Calculated properties

[DD-PBE0 on HSE06 geometries] c-Si, interstitial technetium, charge 0, spin 1/2, about D2d symmetry, nucleus: Tc with 10 Si at 2.43 to 2.74 Å, part of the defect and with the most spin (remark: transition-metal guests' couplings missed their lab check; sensitive to the k-mesh; the orbital term is left out, and may be large): isotropic ⁹⁹Tc hyperfine coupling a = -129 MHz, axial ⁹⁹Tc hyperfine coupling b (A∥ = a + 2b) = -50.1 MHz